Simulation summary

N2H4* dissociation to 2 NH2* on Ru(0001) pre-covered with 5.9 Cl atoms/nm², supercell area of 1.02 nm² by harmonic transition-state theory on optB88-vdW//rev-vdW-DF2 (remark: the same calculation in rev-vdW-DF2 missed its lab check on clean surfaces' barriers; any barrier to entering the layer is left out) → log10 of the probability of reaction per impinging gas molecule at 300 °C, provided the layer does not block it 0.0
loss of one H atom from adsorbed Mo(CH2CHCHCH2)3 to the Mo(110) surface, leaving Mo(CH2CHCHCH2)2(CH2CHCCH2)* and H*, at a CO precoverage of 9.1 per nm², supercell area of 1.75 nm² by harmonic transition-state theory on RPBE//rev-vdW-DF2 (remark: any barrier to entering the layer is left out; may be too fast, as any rise to the separated fragments isn't counted) → log10 of the probability of reaction per impinging gas molecule at 300 °C, provided the layer does not block it -34.7